First-principles data

AgCu2SnSe4 (I-42m) by r2SCAN meta-GGA => nearest neighbours (Cu–Se) 2.40 Å, nearest neighbours (Sn–Se) 2.58 Å, nearest neighbours (Ag–Se) 2.61 Å
Cs2Hg3S4 (Ibam) by r2SCAN+rVV10 => nearest neighbours (Hg–S) 2.36 Å, nearest neighbours (Cs–S) 3.52 Å
LaFe4Al (Cmmm) by r2SCAN meta-GGA => nearest neighbours (Fe–Fe) 2.48 Å, nearest neighbours (Fe–Al) 2.61 Å, nearest neighbours (La–Fe) 2.98 Å
Ca2Eu2BiAsO (I4mm) by r2SCAN+rVV10 => nearest neighbours (Ca–O) 2.33 Å, nearest neighbours (Eu–O) 2.47 Å, nearest neighbours (Eu–As) 3.09 Å, nearest neighbours (Ca–Bi) 3.31 Å